Compound	Symmetry	Theory	Bulk modulus [GPa]
Sr2Ca2Mg2Sb2AsP	Cm	MACE-MPA-0 (machine-learned potential)	38
CaAg2Se2	#164	PBEsol	61
Ag2TiCl6	#148	PBEsol	18
Mg3Hg3Se5Te	P3m1	PET-OMAD-S (machine-learned potential)	45
L12 Cu3Al	-	PBEsol	150
In5AsSb4	#8	PET-MAD-S 1.6+D3(BJ) (machine-learned potential)	47
W2MoB2	#127	PBEsol	341
La2Cu2GeAl	P-6m2	PET-OMat-S (machine-learned potential)	66
RbLuO2	#194	PBEsol	92
Mg4PtPdGe2	#187	PBEsol	90
AlPGeS	#156	LDA	35
NaSr2LaS4	#10	PET-OMAD-S (machine-learned potential)	52
Rh2ZnSi	P4/mmm	PBEsol	211
YAlN2	P3m1	PET-OMat-S (machine-learned potential)	129
Sc2Zr2Au	#139	MACE-MPA-0 (machine-learned potential)	74
NiSc2SiO6	#148	PBEsol	165